Computed values

(2×1)-reconstructed Si(100) surface with one H per dimer atom, to which 1.7 HCl per nm² are then added, recoil ejection of SiH2 from the surface, 6.457 eV of recoil energy imparted along the outward normal to the entire SiH₂ moiety, attached via 2 Si–Si bonds with its Si lying 1.82 Å beneath the topmost atom, 1.18 nm² simulation cell, 0 K, single run
functional: r2SCAN molecular dynamics
displacement of the most displaced slab atom as the departing SiH₂ clears the surface: 0.75 Å